DFT results

Within r²SCAN, MnNi5Zn2 [I4/mmm] is found to have a resistivity times mean free path along worst axis of 19.6 ×10⁻¹⁶ Ω m².

EuNiGe<sub>3</sub> [No. 107] was studied in r²SCAN, where its resistivity times mean free path along worst axis equals 33.7 ×10⁻¹⁶ Ω m².

VMnP [No. 62] was studied in r²SCAN, where its resistivity times mean free path along worst axis equals 18.3 ×10⁻¹⁶ Ω m².

Within r²SCAN+rVV10, Ba<sub>3</sub>La<sub>3</sub>MgTe<sub>8</sub> [No. 166] is found to have a resistivity times mean free path along worst axis of 59.3 ×10⁻¹⁶ Ω m².

Ti2Au2In [P4/mbm] was studied in r²SCAN, where its resistivity times mean free path along worst axis equals 46.9 ×10⁻¹⁶ Ω m².

Within r²SCAN+rVV10, Ba<sub>6</sub>Pd<sub>2</sub>As [No. 12] is found to have a resistivity times mean free path along worst axis of 95.6 ×10⁻¹⁶ Ω m² and a spin polarisation of current of 32 %.

Within r²SCAN, CaNiCuGa<sub>2</sub> [No. 119] is found to have a resistivity times mean free path along worst axis of 12.6 ×10⁻¹⁶ Ω m².

Within r²SCAN, NiAgZn<sub>2</sub> [No. 166] is found to have a resistivity times mean free path along worst axis of 8.92 ×10⁻¹⁶ Ω m².

Nb6Ru5Pt [C2/m] was studied in r²SCAN, where its resistivity times mean free path along worst axis equals 19.0 ×10⁻¹⁶ Ω m².

Within r²SCAN, TaRu3 [Imm2] is found to have a resistivity times mean free path along worst axis of 16.6 ×10⁻¹⁶ Ω m².

Within r²SCAN+rVV10, La<sub>2</sub>YP<sub>3</sub> [No. 139] is found to have a resistivity times mean free path along worst axis of 441 ×10⁻¹⁶ Ω m².

Within r²SCAN+rVV10, BaSrCuTe3 [Cmcm] is found to have a resistivity times mean free path along worst axis of 156 ×10⁻¹⁶ Ω m².

La<sub>2</sub>RhAgBi<sub>4</sub> [No. 115] was studied in r²SCAN+rVV10, where its resistivity times mean free path along worst axis equals 52.1 ×10⁻¹⁶ Ω m².

CaRhSn<sub>3</sub> [No. 107] was studied in r²SCAN, where its resistivity times mean free path along worst axis equals 24.7 ×10⁻¹⁶ Ω m².

Pu [No. 194] was studied in r²SCAN, where its resistivity times mean free path along worst axis equals 20.6 ×10⁻¹⁶ Ω m².

Mg<sub>9</sub>Pd<sub>11</sub>Ga<sub>4</sub> [No. 65] was studied in r²SCAN, where its resistivity times mean free path along worst axis equals 17.9 ×10⁻¹⁶ Ω m².